## Cs2TlBiO4 (I-4)
r2SCAN results
hole mass (in the ab plane): 1.8 m_e
hole mass (along c): 0.65 m_e

## CsRb2GaAs2 (Ibam)
r2SCAN+rVV10 results
hole mass (along a): 1.1 m_e
hole mass (along c): 1.4 m_e
hole mass (along b): 4.5 m_e

## CsZn2ScBr8 (R-3)
r2SCAN+rVV10 results
hole mass (in the ab plane): 3.4 m_e

## Sm5DyN6 (C2/m)
r2SCAN results
hole mass (at 5° from [10−1]): 0.43 m_e
hole mass (across that direction): 0.45 m_e

## Cs2RbCo(CN)6 (P21/c)
r2SCAN results
hole mass (at 16° from the normal to the bc plane): 46 m_e

## CdPuCl6 (C2/m)
r2SCAN+rVV10 results
hole mass (at 2° from [10−1]): 1.3 m_e
hole mass (at 2° from [101]): 4.4 m_e
hole mass (along b): 11 m_e

## Cs2AgBr3Cl (Amm2)
r2SCAN+rVV10 results
hole mass (along b): 2.2 m_e
hole mass (along c): 4.3 m_e

## Mg2AuGaSe4 (I-42m)
r2SCAN+rVV10 results
hole mass (in the ab plane): 1.9 m_e
hole mass (along c): 3.5 m_e

## Rb2Ni3S4 (P63/mmc)
r2SCAN results
hole mass (in the ab plane): 1.7 m_e

## MnSnO3 (R3c)
r2SCAN+U results
hole mass (in the ab plane): 4.5 m_e
hole mass (along c): 3.5 m_e

## K2LiMnH6 (P-3m1)
r2SCAN results
hole mass (along c): 30 m_e

## La2Fe2O5S2 (C2/m)
r2SCAN results
hole mass (along b): 0.91 m_e
hole mass (along a): 6.0 m_e

## Cr2S3 (P21/m)
r2SCAN results
hole mass (at 2° from [10−1]): 0.75 m_e
hole mass (along b): 1.8 m_e
hole mass (at 23° from [101]): 5.3 m_e

## KCe2PaO6(O2) (P2/m)
r2SCAN results
hole mass (at 25° from [101]): 5.1 m_e
hole mass (at 5° from [10−1]): 14 m_e
hole mass (along b): 20 m_e

## CdZnO2 (Cm)
r2SCAN results
hole mass (along b): 0.62 m_e
hole mass (at 19° from [101]): 2.5 m_e

## Sn4OF6 (P212121)
r2SCAN results
hole mass (along a): 0.99 m_e
hole mass (along b): 2.9 m_e
hole mass (along c): 5.0 m_e

## BaBeNpN3 (P-1)
r2SCAN results
hole mass (at 3° from the normal to the bc plane): 4.4 m_e
hole mass (at 3° from c): 9.5 m_e
hole mass (at 5° from the normal to the ac plane): 45 m_e

## K2NaRhCl6 (P-3m1)
r2SCAN+rVV10 results
hole mass (in the ab plane): 4.5 m_e
hole mass (along c): 7.9 m_e

## K7O2ICl2 (I4/mmm)
r2SCAN+rVV10 results
hole mass (in the ab plane): 1.3 m_e

## Zn2Co3O8 (P63mc)
r2SCAN+U results
hole mass (in the ab plane): 8.2 m_e
hole mass (along c): 15 m_e

## chlorspodiosite (Ca2(PO4)Cl)
r2SCAN results
hole mass (along b): 0.86 m_e
hole mass (along c): 8.8 m_e
hole mass (along a): 18 m_e

## CoMnAlO4 (P4122)
r2SCAN+U results
hole mass (in the ab plane): 6.2 m_e
hole mass (along c): 5.6 m_e

## Th2H2TeSe2 (R-3m)
r2SCAN+rVV10 results
hole mass (in the ab plane): 0.94 m_e
hole mass (along c): 2.1 m_e

## Ca2NAt (R-3m)
r2SCAN results
hole mass (in the ab plane): 0.52 m_e
hole mass (along c): 1.5 m_e